DFT results

Q: What does LDA give for SnPbSi2Te6 [P312, trigonal]?
A: The frequency of the lowest Γ-point optical mode (negative values denote imaginary frequencies) is 20.81 cm-1.

Task: estimate the PBEsol result for CdZn5O6 [Pmm2].
Answer: frequency of the lowest Γ-point optical mode (negative values denote imaginary frequencies) 51.19 cm-1, mean κ_lat (T = 300 K) 15.56 W/m·K and isotropic average of the lattice thermal conductivity tensor at 300 K in the absence of isotopic disorder 16.55 W/m·K

Task: estimate the r2SCAN result for NbCoSi [F-43m, cubic] (+3% uniaxial deformation along [111]).
Answer: frequency of the lowest Γ-point optical mode (negative values denote imaginary frequencies) 269.9 cm-1, mean κ_lat (T = 300 K) 32.93 W/m·K, phonon thermal conductivity perpendicular to the c-axis at 300 K 33.54 W/m·K, lattice contribution to the c-axis thermal conductivity at 300 K 31.70 W/m·K and isotropic average of the lattice thermal conductivity tensor at 300 K in the absence of isotopic disorder 33.08 W/m·K

Q: What does r2SCAN give for ordered In0.625Al0.375P [Cm, monoclinic] (in the In5Al3As8 lattice)?
A: The frequency of the lowest Γ-point optical mode (negative values denote imaginary frequencies) is 53.10 cm-1.

Q: What does PET-OMAD-S (machine-learned potential) give for Ir4Mg4AlB [C2/m, monoclinic]?
A: The frequency of the lowest Γ-point optical mode (negative values denote imaginary frequencies) is 47.36 cm-1.

Q: What does HSE06 give for wurtzite ZnO [P63mc] (+2.4% biaxial strain in the (10-10) plane, other dimensions held)?
A: The frequency of the lowest Γ-point optical mode (negative values denote imaginary frequencies) is 102.0 cm-1.

Q: What does PET-OMAD-S+D3(BJ) (machine-learned potential) give for NaCa2BiO [P4/mmm]?
A: The frequency of the lowest Γ-point optical mode (negative values denote imaginary frequencies) is 117.3 cm-1, the mean κ_lat (T = 300 K) is 4.401 W/m·K, the phonon thermal conductivity perpendicular to the c-axis at 300 K is 4.616 W/m·K, the lattice contribution to the c-axis thermal conductivity at 300 K is 3.971 W/m·K and the isotropic average of the lattice thermal conductivity tensor at 300 K in the absence of isotopic disorder is 4.439 W/m·K.

Q: What does PBEsol give for K2NaLiZn2O4 [Cm]?
A: The frequency of the lowest Γ-point optical mode (negative values denote imaginary frequencies) is 71.98 cm-1, the one-third of the trace of the high-frequency dielectric tensor is 3.503 and the static refractive index n(0) averaged over directions is 1.871.

Q: What does PBEsol give for AgCu2AsTe4 [I-42m, tetragonal] (+1.6% equibiaxial strain in (001))?
A: The frequency of the lowest Γ-point optical mode (negative values denote imaginary frequencies) is 35.49 cm-1.

Task: estimate the PBEsol result for Ti2V2Pt [I4/mmm].
Answer: frequency of the lowest Γ-point optical mode (negative values denote imaginary frequencies) 119.1 cm-1, 300 K lattice-scattering resistivity in the basal plane 29.16 μΩ-cm, c-axis electron-phonon resistivity at 300 K 69.36 μΩ-cm, electron-phonon interaction constant lambda 0.612 and electron mean free path (EMFP) at 300 K 2.862 nm

Q: What does HSE06 give for K2PbBr4 [C2/m, monoclinic]?
A: The frequency of the lowest Γ-point optical mode (negative values denote imaginary frequencies) is 39.88 cm-1.

Task: estimate the rVV10 result for VMo2TaS8 [Pmm2, orthorhombic] (+3% [010]/[100] shear strain).
Answer: frequency of the lowest Γ-point optical mode (negative values denote imaginary frequencies) 22.22 cm-1

Q: What does PBEsol give for K2ZnGeCl6 [R3] (+3% biaxial strain in the (10-10) plane, other dimensions held)?
A: The frequency of the lowest Γ-point optical mode (negative values denote imaginary frequencies) is 29.96 cm-1.

Task: estimate the r2SCAN result for ScGaAl2N4 [P4mm] (at 4 GPa).
Answer: frequency of the lowest Γ-point optical mode (negative values denote imaginary frequencies) 159.3 cm-1, mean κ_lat (T = 300 K) 9.242 W/m·K, phonon thermal conductivity perpendicular to the c-axis at 300 K 10.02 W/m·K, lattice contribution to the c-axis thermal conductivity at 300 K 7.692 W/m·K and isotropic average of the lattice thermal conductivity tensor at 300 K in the absence of isotopic disorder 9.258 W/m·K

Task: estimate the r2SCAN result for LiY2AuO2Te2 [P-4m2, tetragonal] (+1.6% uniaxial deformation along [100]).
Answer: frequency of the lowest Γ-point optical mode (negative values denote imaginary frequencies) 27.61 cm-1

When unstrained CaSiO3 (α, pseudowollastonite, C2/c) is measured, the refractive index is 1.615.
Q: What does r2SCAN give for two-layer pseudowollastonite (CaSiO3) [C2/c] (+1.2% uniaxial strain along [001])?
A: The frequency of the lowest Γ-point optical mode (negative values denote imaginary frequencies) is 79.10 cm-1, the one-third of the trace of the high-frequency dielectric tensor is 2.717 and the static refractive index n(0) averaged over directions is 1.648.

Q: What does PBEsol give for YCuOTe [P4/nmm]?
A: The frequency of the lowest Γ-point optical mode (negative values denote imaginary frequencies) is 57.99 cm-1, the one-third of the trace of the high-frequency dielectric tensor is 9.213 and the static refractive index n(0) averaged over directions is 3.035.

Task: estimate the r2SCAN result for K2RbYI6 [R3].
Answer: frequency of the lowest Γ-point optical mode (negative values denote imaginary frequencies) 27.19 cm-1

Task: estimate the PBEsol result for BeCd2Zn5S8 [R3m].
Answer: frequency of the lowest Γ-point optical mode (negative values denote imaginary frequencies) 27.38 cm-1, one-third of the trace of the high-frequency dielectric tensor 6.119, mean κ_lat (T = 300 K) 7.941 W/m·K, phonon thermal conductivity perpendicular to the c-axis at 300 K 8.978 W/m·K, lattice contribution to the c-axis thermal conductivity at 300 K 5.868 W/m·K and isotropic average of the lattice thermal conductivity tensor at 300 K in the absence of isotopic disorder 8.368 W/m·K

Q: What does PET-MAD-S 1.6 (machine-learned potential) give for Zr4CN3 [R-3m, rhombohedral] (+4.5% [0001]/[1-100] shear strain)?
A: The frequency of the lowest Γ-point optical mode (negative values denote imaginary frequencies) is 105.9 cm-1.

Task: estimate the PET-MAD-S 1.6 (machine-learned potential) result for CaAu2Si2 [I4/mmm, tetragonal].
Answer: frequency of the lowest Γ-point optical mode (negative values denote imaginary frequencies) 42.20 cm-1

Q: What does HSE06 give for Cd2Mg3S2Te3 [R3m] (-1% biaxial strain in the (0001) plane)?
A: The frequency of the lowest Γ-point optical mode (negative values denote imaginary frequencies) is 23.99 cm-1.

Q: What does r2SCAN give for Ca4NAsTe [Cmcm]?
A: The frequency of the lowest Γ-point optical mode (negative values denote imaginary frequencies) is 45.12 cm-1, the one-third of the trace of the high-frequency dielectric tensor is 7.011 and the static refractive index n(0) averaged over directions is 2.648.

Task: estimate the r2SCAN+rVV10 result for α-germanium(II) sulfide (-1.6% uniaxial deformation along [001]).
Answer: frequency of the lowest Γ-point optical mode (negative values denote imaginary frequencies) 45.40 cm-1